Computed values

## amorphous InGaZnO4, Ga atom (bonded to 6 O; 2.42 Å from the defect) at interstitial H (charge +1; as a hydroxyl; nearest metals In at 2.3 Å, Ga at 2.4 Å, In at 2.5 Å, Ga at 2.6 Å and Ga at 2.9 Å)
DFT-r2SCAN results
remark: such values missed their lab check; a learned potential made the glass
⁷¹Ga quadrupole coupling constant (C_Q): 6.3 MHz
EFG asymmetry parameter η: 0.44